Calculated properties

compound, system, method, result
polar orthorhombic (Pca21) ZrO2 with uncompensated vacancies on 1.56% of the O sites, "clamped to the polar phase's (111) plane at +2% biaxial strain, in its own lowest orientation, Zr32O63 cell", r²SCAN+rVV10, mean Bader charge of Zr 2.65 e; mean Bader charge of O -1.35 e
antipolar orthorhombic ZrO2 (Pbca) with 3.12% N substitution on the anion sublattice and 1.56% compensating vacancies on the O sublattice, "coherent with the polar phase's (001) plane at +2% biaxial strain, in its own energetically preferred orientation, Zr32O61N2 simulation cell", r²SCAN+rVV10, mean Bader charge of Zr 2.67 e; mean Bader charge of O -1.35 e; mean Bader charge of N -1.68 e